compound & symmetry & theory & result \\
\hline
CoCaGe$_2$ & P2$_1$/m, monoclinic & r2SCAN & V/N 18 A^3/atom \\
Fe$_2$NBr & Pna2$_1$, orthorhombic & r²SCAN+rVV10 & maximum local magnetic moment 2.91 Bohr magnetons; μ_0M_s 0.00 T; lowest energy among non-FM spin configurations, referenced to FM -330 meV per magnetic atom \\
Ga$_2$LaGe$_2$ & I4/mmm, tetragonal & PBE & ρ 6.40 g/cm^3; decomposition energy ΔE$_d$ (compound minus competing phases) 111 meV per atom; cohesive energy E$_c$ 3.74 eV/atom; DOS(E$_F$) 0.54 per eV per atom \\
MoLiCs$_2$F$_5$ & P4/mmm, tetragonal & r²SCAN+U & V/N 19 A^3/atom \\
NiY$_6$I$_{10}$ & P$\bar{1}$, triclinic & r²SCAN+rVV10 & total magnetic moment per atom 0.0 Bohr magnetons per atom \\
Sr2La6O11 & C2/m & r2SCAN & heat of formation -3.5 eV/atom \\
MnYbB$_4$ & P4/mmm, tetragonal & r2SCAN & heat of formation -0.4 eV/atom \\
As$_4$OS$_3$·H$_2$O & P1, triclinic & r²SCAN+D4 & ρ 3.22 g/cm^3; decomposition energy ΔE$_d$ (compound minus competing phases) 51 meV per atom \\
Be$_2$ZnCl$_6$ & I$\bar{4}$2d, tetragonal & PBE & total magnetic moment per atom 0.0 Bohr magnetons per atom \\
CaY2ThTe6 & C2/m & r²SCAN+rVV10 & ρ 5.65 g/cm^3; decomposition energy ΔE$_d$ (compound minus competing phases) 41 meV per atom; cohesive energy E$_c$ 4.84 eV/atom \\
vanadium(III) oxyfluoride & Pca2$_1$, orthorhombic & PBE & heat of formation -2.5 eV/atom \\
TaCsB$_2$O$_6$ & Pmn2$_1$, orthorhombic & DD-r²SCANH with spin-orbit coupling & calculated band gap 6.7 eV \\